Calculations on a free pair of neutral helium and lead atoms (most stable electronic state found, E = 0 for the dissociated atoms) with scalar-relativistic PBE0 (remark: not checked against measurements) yield an interaction potential at an internuclear distance of 0.1 Å of 9940.8 eV, an interaction potential at an internuclear distance of 0.125 Å of 6762.7 eV, an interaction potential at an internuclear distance of 0.15 Å of 4806.2 eV, an interaction potential at an internuclear distance of 0.2 Å of 2676.9 eV, an interaction potential at an internuclear distance of 0.25 Å of 1659.7 eV and an interaction potential at an internuclear distance of 0.3 Å of 1104.4 eV.
With PBE0-D3(BJ) on r2SCAN+rVV10 geometries, we obtain for the reaction Al-N + H2O → Al-OH + H-N of one molecule with one Al-N bond in amorphous Al3O3N network (scissile bond 1.87 Å, one site picked for a low-lying TS, Al reaction center bound to 2 O and 2 N, departing N bound to 4 Al at 82°, 110° and 156° from the scissile bond) (remark: the same calculation in r2SCAN+rVV10 missed its lab check on reaction energies; a learned potential made the glass; other bonds change too; the search is unsure in glasses with a metal) an E(product) − E(empty glass) − E(free molecule) of -0.31 eV.